First-principles data

Task: estimate the r2SCAN+rVV10 result for vacancy-compensated ZrO2:Sr (space group Pca21, 6.25 at.% Sr on a cation basis, 3.12% of O sites empty, dopants filling neighboring cation planes ⊥ c in turn) (zero stress, Zr30Sr2O62 supercell, homogeneous switching via Pbcm with O atoms crossing the cation planes) (remark: not checked against measurements).
Answer: energy barrier for polarization reversal 128.2 meV per formula unit, end-point energy difference of the switching path (final minus initial) at fixed dopant arrangement -0.1 meV per formula unit and Ps along c (ΔP/2) 60.2 μC/cm²

Task: estimate the r2SCAN on r2SCAN+rVV10 geometries result for a Wulff-shaped particle of cubic P-43m ZrO2 (bare, from bulk and surface energies alone) (remark: the same calculation in r2SCAN+rVV10 missed its lab check; rests on films that keep their phase only while their symmetry is held; rough under about 2 nm).
Answer: equivalent sphere diameter below which it is more stable than the monoclinic (P21/c) phase (at that phase's density) 1.0 nm

Task: estimate the r2SCAN-D4//ωB97X-D3(BJ) result for the gas-phase dissociative ionization e⁻ + In(allyl)Me → In(allyl) + CH3⁺ + 2 e⁻ (remark: not checked against measurements; a structure keeps a stray imaginary mode).
Answer: thermochemical threshold at 0 K 10.87 eV

Task: estimate the PBEsol result for the band of the symmetric Al-O stretch of O bonded to two Al and Hf (mixed with the Hf-O stretch of O bonded to two Al and Hf; skeletal bend at Al bonded to six O; one mode per cell) at the reacting site after the step O-H* + Hf(OMe)4 → O-Hf(OMe)3* + MeOH on α-Al2O3(0001) (hydroxylated, bridging OH: 15.3 nm⁻²) (1.4 nm² per periodic cell) (remark: not checked against measurements; the product may have lower forms; less sure, as it couples to atoms that were held).
Answer: integrated IR absorption intensity per cell, polarised along the surface normal 130 km/mol

Task: estimate the r2SCAN result for an O atom (bonded to 2 In and 1 Zn; 3.39 Å from the defect) at an O vacancy holding one H (charge -1; as H on metal; the missing O was bonded to 3 In; nearest metals In at 1.9 Å, In at 2.0 Å, In at 2.2 Å, Zn at 3.0 Å and In at 3.1 Å) in amorphous InGaZnO4 (a-InGaZnO4) (remark: not checked against measurements; a learned potential made the glass; it may ionize in a larger cell; metals trap two of the electrons, and in HSE06 such forms are almost never as stable as charge +1; without the cell's charged background, about 0.2 eV higher per unit of positive charge; with the core hole its sign may differ).
Answer: initial-state O 1s core-level shift (CLS) from the mean O binding energy in the defect-free film -0.64 eV and initial-state ΔBE(O 1s) vs. the same atom without the defect -0.14 eV

Q: What does scalar-relativistic r2SCAN give for an isolated pair of neutral O and Tc atoms (lowest electronic state found)?
A: The energy of the next electron configuration found above the lowest at 0.15 Å separation is 0.22 eV, the energy of the next electron configuration found above the lowest at 0.2 Å separation is 0.53 eV, the energy of the next electron configuration found above the lowest at 0.25 Å separation is 0.60 eV, the energy of the next electron configuration found above the lowest at 0.3 Å separation is 0.51 eV, the energy of the next electron configuration found above the lowest at 0.35 Å separation is 0.33 eV and the energy of the next electron configuration found above the lowest at 0.4 Å separation is 0.15 eV.

Task: estimate the r2SCAN+rVV10 result for the reaction Hf-O + HCl → Hf-Cl + H-O of one molecule with one Hf-O bond in non-crystalline HfSiO4 (typical-bond average, N = 2) (remark: barely checked against measurements; a learned potential made the glass; probably about 0.2 eV too low, to judge by coupled cluster on molecules; the search is unsure in glasses with a metal; many such bonds gave no path; the molecule may have easier ways to react; at some sites the attacked bond doesn't fully break).
Answer: energy of the activated complex relative to the free gas and the bare glass 0.71 eV

Q: What does detailed balance with unit sticking on rev-vdW-DF2 give for SiBr4 adsorbed on the Si-terminated HfSi(210) surface (b < c < a) (remark: this method missed its lab check on binding energies)?
A: The log10 k_des (s⁻¹) at 200 °C is 7.3, the log10 k_des (s⁻¹) at 300 °C is 8.8 and the log10 k_des (s⁻¹) at 400 °C is 9.8.

Q: What does r2SCAN+rVV10 + transition-state theory with a kT/h prefactor give for regular Ga-O bond near the a-Al2O3/a-InGaZn4O7 interface (0.3 Å into the amorphous InGaZn4O7 from interface 1, total charge 0, reaction: Ga-O + H2 → Ga-H + H-O) (remark: one path at one site in one model; an end point may not be fully relaxed; not checked against measurements)?
A: The log10 of the zero-point-energy-corrected forward reaction frequency in Hz (s⁻¹) at 125 °C is 0.9 and the log10 of the zero-point-energy-corrected forward reaction frequency in Hz (s⁻¹) at 400 °C is 6.0.

Q: What does transition-state theory on optB88-vdW//r2SCAN+rVV10 give for the reaction BuNH2 → C4H10N* + H* (by N-H scission, with the H going to the surface's N; BuNH2 = butylamine) on clean (100)-oriented TiN surface (surface cell area 1.16 nm², p = 10 Pa) (remark: r2SCAN+rVV10 missed its lab check on sticking probabilities; the product can fall back, so it assumes a further step that takes 1 s)?
A: The log₁₀ of the net reaction rate per surface site (s⁻¹) at 150 °C, side reactions ignored is -11.1, the log₁₀ of the net reaction rate per surface site (s⁻¹) at 250 °C, side reactions ignored is -10.7, the log₁₀ of the net reaction rate per surface site (s⁻¹) at 350 °C, side reactions ignored is -11.2 and the log₁₀ of the net reaction rate per surface site (s⁻¹) at 450 °C, side reactions ignored is -11.5.

Q: What does RPBE give for cubic Al (space group Fm-3m) ([111] tensile test under a steady hydrostatic tensile preload of 2 GPa, otherwise free to deform, stress and strain zeroed after preloading)?
A: The true stress in tension at 15% strain is 7.00 GPa.

Task: estimate the r2SCAN+rVV10 with HSE06 band edges result for Al at an interstitial site in cubic InP (space group F-43m) (remark: a lower state may be missing).
Answer: charge-state transition level (+2/+1) referenced to the VBM 1.12 eV and charge-state transition level (+2/+1) under the CBM 0.29 eV

Q: What does DD-r2SCAN give for Sc on Hf's site in monoclinic HfO2 (space group P21/c) (net spin 1 μB at charge 0 and 0 μB at charge -1) (remark: the same atoms are lower as another defect; the host also self-traps holes; from an extrapolated curve; such barriers missed their lab check, and real ones can be far lower)?
A: The hole capture barrier Eb (classical, CCD, initial charge state q = -1) is 0.00 eV and the Marcus activation energy for hole capture by the defect in charge state -1 is 0.01 eV.

Task: estimate the a collision-limit estimate on ωB97M(2)//PBE0-D3(BJ) result for the gas-phase reaction InCl3(NHMe2) → InCl3 + HNMe2 (remark: not checked against measurements).
Answer: log10 of the upper limit to the high-pressure-limit rate constant (s⁻¹) at 200 °C 1.9, log10 of the upper limit to the high-pressure-limit rate constant (s⁻¹) at 300 °C 4.7 and log10 of the upper limit to the high-pressure-limit rate constant (s⁻¹) at 400 °C 6.7

Q: What does PBEsol give for the iridium interstitial migrating along the Σ5 (310)[001] symmetric tilt boundary in a bicrystal of CsCl-type IrAl (remark: not checked against measurements; a path might leave an antisite behind; may depend on the cell's width)?
A: The migration barrier along [1-30] is 4.52 eV, the lowest activation energy for migration along the boundary minus that in the bulk is 1.61 eV and the migration barrier in the easiest direction minus the bulk's, plus the segregation energy is -5.88 eV.

Task: estimate the PBEsol on HSE06 geometries result for Fe on Ga's site next to a vacancy of Ga in wurtzite GaN (space group P63mc) (charge -3, spin 5/2, about C1 symmetry, nucleus: N with 3 Ga at 1.91 to 1.94 Å and 1 Fe at 2.03 Å, 2.03 Å from the atom with the most spin).
Answer: isotropic hyperfine parameter A_iso of ¹⁴N 6.31 MHz, ¹⁴N anisotropic hyperfine constant b (A∥ = a + 2b) 1.02 MHz, ¹⁴N quadrupole coupling constant e²qQ/h -0.88 MHz and N↑ − N↓ in the atom's Voronoi cell 0.154 electrons

Q: What does LAK on r2SCAN geometries give for an O atom (neighbours Zn at 1.86 Å (which has 3 O), Zn at 1.88 Å (3 O), Zn at 1.97 Å (4 O); 2.98 Å from the defect) at an O vacancy (charge +1; the missing O was bonded to 4 Zn; nearest metals Zn at 1.9 Å, Zn at 2.0 Å, Zn at 2.3 Å, Zn at 2.5 Å and Zn at 2.6 Å) in a-InGaZnO (In:Ga:Zn = 1:3:6) (remark: a learned potential made the glass; it may ionize in a larger cell; this form is never the stable one in HSE06)?
A: The s-orbital spin population in the atom's PAW sphere is 0.006 electrons and the l = 1 projected spin population in the atom's PAW augmentation sphere is 0.033 electrons.

Task: estimate the ωB97X-D3(BJ) result for the gas-phase oxidative addition NiCl2 + H2 → NiH2Cl2 (remark: a species has a lower, rearranged form; a species is a high-lying quintet, not what would really form).
Answer: H···H separation in the product (cleaved bond) 2.84 Å, residual Mayer bond order of the cleaved H-H bond in the product 0.00, Ni-H distance (shorter new bond in the product) 1.75 Å, Ni-H Mayer bond order (shorter new bond in the product) 0.46, Ni-H distance (longer new bond in the product) 1.76 Å and Ni-H Mayer bond order (longer new bond in the product) 0.46

Task: estimate the ωB97M-V//ωB97X-D3(BJ) result for the gas-phase dissociative ionization e⁻ + MoO2EtCl → MoO2Et⁺ + Cl + 2 e⁻ (remark: not checked against measurements).
Answer: thermochemical threshold at 0 K 12.49 eV

Q: What does r2SCAN give for an O atom (bonded to 2 In, 1 Ga and 1 Zn at 1.82 to 2.17 Å) in a-InGaZnO (In:Ga:Zn = 10:1:1) (pristine structure from quench run 1) (remark: such values missed their lab check; a learned potential made the glass)?
A: The ¹⁷O quadrupolar coupling constant C_Q is -2.14 MHz and the asymmetry ηQ of the quadrupole coupling tensor is 0.62.

Task: estimate the PBEsol result for D022 VNi3.
Answer: a 3.480 Å and lattice constant c 7.111 Å
Experiment gives it a = 3.542, c = 7.173 Å (D022).

Task: estimate the r2SCAN+rVV10 result for Hf0.5Zr0.5O2 + 37.5 at.% Ce (cation basis), orthorhombic Pbca, antipolar (zero pressure, one Ce12Hf10Zr10O64 SQS).
Answer: shortest pseudocubic lattice parameter 5.213 Å, intermediate pseudocubic lattice parameter 5.223 Å and pseudocubic long-axis length 5.333 Å

Task: estimate the ωB97M-V//ωB97X-D3(BJ) result for gaseous MoOCl2(AsH3) (name: (arsine)dichlorooxomolybdenum) (remark: not checked against measurements; a ground state's spin is unsure).
Answer: EA_ad 1.84 eV

Task: estimate the ωB97X-D3(BJ) result for gaseous Mo(CO)5(N2)⁺ (doublet, cation of: pentacarbonyl(dinitrogen)molybdenum).
Answer: highest Hirshfeld spin population on one carbonyl ligand 0.10 and Hirshfeld spin population on the dinitrogen ligand 0.05

Task: estimate the PBEsol on rescaled r2SCAN geometries result for Ar trapped at a vacancy in Rh (space group Fm-3m) (vacancies in equilibrium, under 1 bar of Ar, if no compound forms) (remark: not checked against measurements).
Answer: log10 of the equilibrium concentration of dissolved Ar in atoms per host atom at 100 °C -104.5, log10 of the equilibrium concentration of dissolved Ar in atoms per host atom at 400 °C -60.8 and log10 of the equilibrium concentration of dissolved Ar in atoms per host atom at 800 °C -40.4

Q: What does PBEsol ΔSCF on HSE06 geometries give for an added N atom (bonded to 1 N at 1.51 Å, 1 Ga at 1.86 Å, 1 Zn at 1.99 Å and 1 Hf at 2.09 Å; 0.5 Å into the amorphous InGaZn4O7 from the interface) at an O vacancy with 2 N in place of 2 O beside it (charge +2; 0.8 Å into the amorphous InGaZn4O7 from the interface) in a stack of HfO2 on InGaZn4O7 (both amorphous) (remark: atoms' shifts narrowly missed their lab check; one small model of the interface; includes a wider rearrangement of the stack; atoms move off their sites)?
A: The N 1s peak position (binding energy, amorphous InGaZn4O7 VBM at zero, calibrated to one experimental peak) is 396.63 eV.

Q: What does optB88-vdW//rev-vdW-DF2 give for CH3NCH2* → CH3NCH* + H* on the Si-terminated NbSi2(10-12) surface (remark: the same calculation in rev-vdW-DF2 missed its lab check)?
A: The activation energy from the adsorbed reactant is 0.71 eV and the ETS relative to the gas-phase reactant is -1.13 eV.

Q: What does r2SCAN give for a vacant O site in monoclinic Ga2O3 (O site, CN = 3 (Ga), d_avg = 1.91 Å, M = 1 μB (q = +1), 0 μB (q = 0), metastable at q = 0) (remark: one charge is never the lowest (negative U); this method missed its lab check)?
A: The charge-state transition level (+1/0) referenced to the VBM is 1.87 eV and the charge-state transition level (+1/0) under the CBM is 1.15 eV.

Q: What does RPBE//rev-vdW-DF2 give for the step in which adsorbed CH3NC(CH3)NCH and adsorbed O react to give adsorbed CH3NC(CH3)NC and adsorbed OH on Ir(111)?
A: The reaction barrier referenced to the separately adsorbed reactants is 1.38 eV.

Q: What does RPBE give for the Si vacancy on Si-terminated A15 Mo3Si(111) (ideal cut, lowest-energy termination) (remark: the same calculation in r2SCAN missed its lab check on pure metals' adatoms; may not be converged with the cell's size; this ideal face wouldn't be stable in equilibrium)?
A: The migration energy is 2.05 eV and the ΔEf + ΔEm for diffusive transport, stoichiometric crystal at 300 °C is 3.32 eV.

Q: What does r2SCAN-D4//PBE0-D3(BJ) give for the gas-phase reaction CH3N(CH3)CH2CHNCH3 → CH3N(CH3)CH2CHN + CH3 (remark: not checked against measurements)?
A: The heat of reaction, ΔH, at 298 K is 274.4 kJ mol⁻¹.

Task: estimate the B2GP-PLYP-D3(BJ)//ωB97X-D3(BJ) result for ion-pair production in the gas phase (e + SbBr3 → SbBr2⁺ + Br⁻ + e) (remark: not checked against measurements).
Answer: thermochemical threshold at 0 K 7.56 eV